Simulation summary

compound & symmetry & system & theory & remark & result \\
\hline
CdCl3Li & Cmc21 & - & HSE06+D3(BJ) & - & calculated lowest direct bandgap 4.708 eV; reciprocal of the direction-averaged inverse hole effective mass 1.201 m_0 \\
CrN4Ta4W3 & I4mm & biaxially strained by -1.5% in the (001) plane & v2-sregTM & - & DOS near EF (about ±0.4 eV) 0.282 states/eV per atom \\
As2CdLaLi & P3m1 & biaxially strained by -0.75% in the (0001) plane & PET-OMAD-S (machine-learned potential) & - & strain-induced change in total energy 0.957 meV/atom; half-trace of the in-plane stress tensor (compression negative) -0.883 GPa \\
AgNi & Pmma & NM calculation & r2SCAN & doubtful: it includes the strain energy of another functional's geometry & energy with respect to the ferromagnetically initialized state 26.48 meV per Ni atom \\
LiFeF6 & R-3 & - & vdW-DF-cx & - & net spin moment 0.38 μ_B/atom \\
C4Hf2TaV3 & P-3m1 & at the lattice parameters of Ti2TaV3C4 & optB88-vdW+SOC & - & net spin moment 0.17 μ_B/atom \\
magnesium indium selenide & P-42m & - & r2SCAN & - & reciprocal of the direction-averaged inverse hole effective mass 0.446 m_0 \\
CdCuGaPt & F-43m & - & PBEsol & - & lowest q = 0 optical phonon frequency ν_opt (minus sign if imaginary) 91.36 cm⁻¹ \\